We ran B3LYP-D4/C-PCM on the fourth transition state in the aqueous cleavage of the Si-N bond of SiF3-N(SiH3)2 (a cluster model of silicon nitride) by two HF (3 further explicit waters, etchant at 1 mol/L, its parts already together, associative path; at this point: Si-N breaks and 2 H transfers) and found that its distance between the central Si and the leaving N is 2.942 angstrom and its abs(ν_imag) is 54 cm⁻¹.

We ran ωB97M-V//r2SCAN+rVV10 on the reaction OH* → O* + H* (decomposition of an adsorbed fragment; the group's H moves to a surface N atom that is three or more bonds from its site, and its O atom bonds to a surface Ga atom that is two bonds from its site) at two bonded surface atoms (Ga-OH and N-H) on otherwise uncovered (10-10) surface of GaN (1.32 nm² cell) (remark: r2SCAN+rVV10 missed its lab check on barriers) and found that its activation barrier is 1.60 eV and its reverse barrier height Eb,rev is 0.72 eV.

When the reaction HfCp(NMe2)3 → C11H22HfN3* + H* (by C-H scission; HfCp(NMe2)3 = (cyclopentadienyl)tris(dimethylamido)hafnium) at a full inhibitor layer of thiophene (bound by thiophene → C4H4S*; 2.5 per nm²) on clean Ru(0001) surface (1.57 nm² cell) is calculated with r2SCAN+rVV10, the reacting C–H bond distance at the saddle point is 1.79 angstrom, the reacting H–Ru bond distance at the saddle point is 1.71 angstrom and the reacting C–Ru bond distance at the saddle point is 2.63 angstrom.

When Ag ad-cluster of 3 atoms on a freestanding MoS2 sheet one layer thick, lacking one in 16 of its top S atoms (lowest form found, unreacted with the surface) is calculated with r2SCAN+rVV10 (remark: this method missed its lab check; each separated part has a vacancy of its own), the binding energy per atom relative to isolated adatoms (positive = bound) is -0.48 eV and the E_detach (one atom to an isolated adatom) is -0.04 eV.

When the aqueous-phase ligand exchange equilibrium [Y(H2O)8]³⁺ + NH2OH ⇄ [Y(NH2OH)(H2O)7]³⁺ + H2O (ligand, in any protonation state: hydroxylamine) is calculated with r2SCAN-D4/SMD//B3LYP-D4 with 12 explicit outer waters (remark: the same calculation in ωB97M-V/SMD missed its lab check; the method's mean absolute error on like measurements is 1.9 log units), the log K for binding at 25 °C is 4.3.

When a free-standing (001) slab of polar orthorhombic (Pca21) HfO2 with 6 cation layers (polar axis c, with 1 × (O²⁻ added on the positive face and O²⁻ taken off on the negative face) per 26 Å² cell, faces named by its polarization as cut) is calculated with r2SCAN+rVV10 (remark: not checked against measurements; the film left that phase as it relaxed, and what it became depends on the search), the d_1,2 (cation layers numbered from the P+ surface) is 2.634 angstrom, the d_2,3 (cation layers numbered from the P+ surface) is 2.622 angstrom, the d_3,4 (cation layers numbered from the P+ surface) is 2.616 angstrom, the d_4,5 (cation layers numbered from the P+ surface) is 2.622 angstrom and the d_5,6 (cation layers numbered from the P+ surface) is 2.634 angstrom.

We ran ωB97M-V//ωB97X-D3(BJ) on gaseous CoBr (name: cobalt monobromide) (remark: a ground state's spin is unsure) and found that its ΔE_relax (anion, neutral geometry → anion geometry) is -0.09 eV.

We ran B2GP-PLYP-D3(BJ)//ωB97X-D3(BJ) on the gas-phase electron-impact dissociative ionization Ir(N2) + e⁻ → Ir⁺ + N2 + 2e⁻ (remark: not checked against measurements; a ground state's spin is unsure) and found that its thermochemical reaction threshold ΔE(0 K) is 9.90 eV.

When RuH⁻ formation by electron attachment to gas-phase RuHCl with loss of a neutral chlorine atom is calculated with r2SCAN-D4//ωB97X-D3(BJ) (remark: not checked against measurements; a ground state's spin is unsure), the thermochemical reaction threshold ΔE(0 K) is 2.92 eV.

When pseudomorphic Nb on W(110) (1 monolayer) is calculated with r2SCAN+rVV10, the work function is 4.71 eV, the nearest-neighbour distance between first-layer atoms and substrate W atoms is 2.76 angstrom, the Bader charge per atom in the first layer is 0.17 e, the magnitude of the Hirshfeld spin population N↑ − N↓ per atom in the top layer is 0.00 μB and the d-band centre of the outermost atomic layer, referenced to the Fermi energy is 0.80 eV.

We ran transition-state theory on r2SCAN+rVV10 on the etch step (*Si)(*SiH)SiCl2 + HCl(g) → (*Si)SiCl3 + *SiH2 (HCl breaking the Si-Si chain bond; once the site has reacted with 1 HCl) on Si(110) with a single hydrogen atom chemisorbed on each first-layer silicon atom (1.25 nm² cell) (remark: this method missed its lab check on barriers) and found that its log10 of the elementary-step rate per free surface site in s⁻¹ from the gas at p = 1 Torr and T = 25 °C is -20.6, its log10 of the elementary-step rate per free surface site in s⁻¹ from the gas at p = 1 Torr and T = 250 °C is -10.6, its log10 of the elementary-step rate per free surface site in s⁻¹ from the gas at p = 1 Torr and T = 600 °C is -5.2, its log10 of the forward rate constant (s⁻¹) at 25 °C, starting from the adsorbed reactant is -14.3 and its log10 of the forward rate constant (s⁻¹) at 250 °C, starting from the adsorbed reactant is -3.3.

We ran r²SCAN on an O atom (neighbours Ga at 1.84 Å (which has 4 O), In at 2.07 Å (5 O), In at 2.17 Å (5 O)) in a-InGaZnO4 cooled at a rate of 270 × 10¹² K/s (defect-free, quenched sample 1) (remark: not checked against measurements; a learned potential made the glass) and found that its ΔEB(O 1s, initial state) with respect to the pristine-film O average is -0.11 eV.

When the reaction Al(CH3CH(CH2)CH3)(EtCp)* → Al(CH3CH(CH2)CH3)* + (EtCp)* on Al/Ni-terminated NiAl(110) is calculated with harmonic transition-state theory on RPBE//rev-vdW-DF2, the log10 of the forward rate constant in s⁻¹ at 200 °C is 5.3, the log10 of the forward rate constant in s⁻¹ at 300 °C is 6.5, the log10 of the forward rate constant in s⁻¹ at 400 °C is 7.4 and the log10 of the site-normalized backward rate constant in s⁻¹ at unit coverages, 300 °C is 7.3.

We ran PBEsol on Ba-doped rutile TiO2 with 1 Ba replacing Ti and 2 interstitial H per 16 formula units (lowest arrangement found, stress-free, space group P1, the ideal rutile cell's axes a ≤ b, single domain at 0 K and fixed strain) (remark: the same calculation in r2SCAN+rVV10 missed its lab check; the rutile cell is partly reconstructed; the rutile cell can't hold a distortion that may lower it; the cell is polar, so this may be a frozen ferroelectric's response; undoped rutile TiO2 comes out much too soft) and found that its mean zero-frequency dielectric permittivity ε(0) is 99.6, its εa(0) is 94.7, its static relative permittivity along the b axis is 94.1 and its static εr along c is 110.

We ran PBEsol on cation-codoped polar orthorhombic HfO2 containing Y (12.5% of cation sites) and Ta (12.5% of cation sites) (stress-free, one quasi-random Hf24Y4Ta4O64 cell, uniform polarization reversal with the polar and spacer layers swapping roles) (remark: not checked against measurements) and found that its energy offset of the reversed-polarization state from the starting state, without dopant migration is -6.1 meV per formula unit and its ½ΔP on switching, c-axis component is 53.1 μC/cm².

We ran LAK on r2SCAN geometries on a Ga atom (bonded to 5 O; 2.43 Å from the defect) at interstitial H (charge +1; as a hydroxyl; nearest metals Ga at 2.3 Å, Ga at 2.4 Å, Ga at 2.5 Å, Ga at 2.7 Å and Ga at 3.1 Å) in Ga2O3 in the amorphous phase (remark: such values missed their lab check; a learned potential made the glass) and found that its ⁷¹Ga NMR quadrupolar coupling parameter C_Q is 21.5 MHz.

When the hcp Ti (31-43) twin boundary is calculated with r2SCAN + Landauer transport (remark: this method missed its lab check; may depend on the cell's size; its magnetic state is unsure), the spin-up RA product is 6.43 fΩ m² and the spin-down areal resistance is 6.43 fΩ m².

We ran r2SCAN+rVV10 on aluminum-doped tetragonal Hf0.5Zr0.5O2 (space group P42/nmc) with Al on 6.25% of its cation sites and compensating vacancies on 1.56% of its O sites (clamped to the polar phase's (111) plane at -1% biaxial strain, in its own lowest orientation, one quasi-random Hf15Zr15Al2O63 cell) (remark: the tetragonal cell is distorted, and is tetragonal only on average) and found that its effective coordination number of Al is 4.2, its mean bond length around Al is 1.833 angstrom, its effective coordination number of Hf is 6.3, its mean bond length around Hf is 2.120 angstrom, its effective coordination number of Zr is 6.6 and its mean bond length around Zr is 2.147 angstrom.

We ran r2SCAN ΔSCF on oxygen-site fluorine in sinoite (disilicon dinitride oxide) (charge +1, atom: O with 2 Si at 1.62 Å, 3.3 Å from the defect) (remark: such values missed their lab check) and found that its O 1s BE shift vs. pristine crystal is 0.68 eV, its initial-state O 1s binding-energy shift with respect to the pristine crystal is 0.67 eV and its final-state term of the O 1s CLS (referenced to the defect-free bulk) is 0.01 eV.

When an O atom (bonded to 1 In and 3 Zn; 3.89 Å from the defect) at an O vacancy (charge +2; the missing O was bonded to 3 In and 2 Zn; nearest metals Zn at 2.2 Å, In at 2.4 Å, In at 2.4 Å, Zn at 2.4 Å and In at 2.6 Å) in amorphous indium-zinc oxide (1:2 In:Zn) is calculated with HSE06 on r2SCAN geometries (remark: such values missed their lab check; a learned potential made the glass), the ¹⁷O quadrupole coupling constant (C_Q) is -3.16 MHz.

We ran r2SCAN+rVV10 on polar orthorhombic (Pca21) ZrO2 with Ca on 3.12% of the cation sites and compensating vacancies on 1.56% of the O sites ((001) film at -1% biaxial strain, one quasi-random Zr31CaO63 cell, lowest unconstrained path found for polarization reversal in 32 formula units) and found that its transition-state cell volume normalized per cation site is 33.59 Å3 and its computed band gap (at the transition state) is 4.37 eV.

We ran RPBE//rev-vdW-DF2 on the reaction of adsorbed SiF with adsorbed H to form adsorbed HF and adsorbed Si on molybdenum (110) and found that its activation energy relative to the separately adsorbed reactants is 2.57 eV.

We ran ωB97M-V//ωB97X-D3(BJ) on gaseous CoCl2(SMe2)⁻ (anion of: dichloro(dimethyl sulfide)cobalt) and found that its spin multiplicity of the ground state is 3.

We ran RPBE//rev-vdW-DF2 on an adlayer of CHC on Al-terminated θ-CuAl2(001) (1.46 nm² cell) (remark: not checked against measurements; the surface itself rearranges; may be far too high, as forms that rebuild the surface were set aside) and found that its E_f per adsorbate at 8.2 nm⁻² (average, referenced to CH4(g) and H2(g)) is 4.17 eV and its E_f per adsorbate at 9.6 nm⁻² (average, referenced to CH4(g) and H2(g)) is 4.26 eV.

We ran ωB97M-V/SMD//B3LYP-D4 on the second intermediate in the aqueous cleavage of the Si-Si bond of SiH-Si across the dimer of a nine-atom cage cut from Si(100) and capped with H (a cluster model of silicon) by HF2⁻ (3 further explicit waters, etchant at 1 mol/L, associative path; at this point: with the bond broken and a new group on the center) and found that its intrinsic atomic orbital partial charge on the central silicon atom is 0.72 e, its leaving Si atom charge (IAO) is -0.41 e and its Wiberg bond index of the newly formed Si–F bond is 0.58.

When ZnEt2 adsorbed on α-cristobalite SiO2(101) with 2.4 OSiMe3 and 2.4 OH per nm² (coverage 0.61 per nm², intact) is calculated with r2SCAN+rVV10 (remark: distant slab atoms move, so it may depend on the cell's size; one of several forms of this termination), the surface distortion energy is 0.17 eV, the energy cost of distorting the adsorbate from its free geometry to its adsorbed geometry is 0.06 eV, the E_int between the deformed adsorbate and surface is -1.12 eV and the nonlocal correlation contribution to the adsorption energy (dispersion) is -0.58 eV.

We ran r²SCAN on Cu interstitial at the (0001) I1 stacking fault in indium nitride in P63mc (charge +1) (remark: not checked against measurements) and found that its minimum segregation energy over sites in the planar fault, for the side of the polar fault on which the defect has the lower energy, negative if bound to the fault is -0.107 eV.

We ran RPBE//rev-vdW-DF2 on the surface reaction TiCl4(ads) + AlCl3(ads) → AlCl4(ads) + TiCl3(ads) on Al-terminated Al3Ti(110) (remark: this method puts whole depositions too far uphill) and found that its reaction energy E_rxn, non-interacting separate adsorbates is 0.72 eV.

We ran rev-vdW-DF2 with spin-orbit coupling on a 4-layer MoSe2 slab with the stacking sequence AbA BcB AbA BcB (sites lettered from the bottom, anions in capitals) (remark: not checked against measurements) and found that its vacuum-aligned VBM at Γ (upper-side vacuum) is -5.245 eV, its fraction of the VBM probability density in layer 1 from the bottom is 11 %, its fraction of the VBM probability density in layer 2 from the bottom is 45 %, its fraction of the VBM probability density in layer 3 from the bottom is 36 %, its fraction of the VBM probability density in layer 4 from the bottom is 8 % and its energy of the conduction band bottom at 0.56 of the Γ-to-K line with the top-side vacuum level set to zero is -4.322 eV.

When yttrium-site molybdenum in YAG (YAG) in Ia-3d (with the pure elements as reservoirs) is calculated with HSE06 (remark: a hybrid suits this metal reservoir poorly; not checked against measurements), the formation energy E_f of the defect with charge -1 for a Fermi level at the top of the valence band is 12.36 eV.

We ran r2SCAN+rVV10 on cation-codoped polar orthorhombic HfO2 containing Y (6.25% of cation sites) and Nb (6.25% of cation sites) ((001) film at +2% biaxial strain, one quasi-random Hf28Y2Nb2O64 cell, single domain, axis 1 the long one and 3 along the polarization as counted from fluorite) (remark: not checked against measurements) and found that its 33 component of the piezoelectric stress tensor e is -2.18 C m⁻², its 31 component of the piezoelectric stress tensor e is -3.26 C m⁻², its 32 component of the piezoelectric stress tensor e is -1.96 C m⁻², its 15 component of the piezoelectric stress tensor e is -0.61 C m⁻² and its 24 component of the piezoelectric stress tensor e is 0.47 C m⁻².

We ran ωB97X-D3(BJ) on gaseous MoF5(SH)⁻ (doublet, anion of: pentafluoro(sulfanyl)molybdenum) and found that its maximum Hirshfeld Nα − Nβ on one F atom is 0.07 and its Hirshfeld spin population on the sulfanyl ligand is 0.01.